Q: What does HSE06@PBE give for YInN2 (space group I41/amd)?
A: The calculated energy band gap is 2.2 eV.

Task: estimate the HSE06@PBE result for CsAgO (space group I4/mmm) (at 4 GPa).
Answer: calculated energy band gap 2.7 eV